DFT results

In₄O₁₂Si₃ (I-43d, no. 220) by DFT (LDA) -> computed energy gap 1.35 eV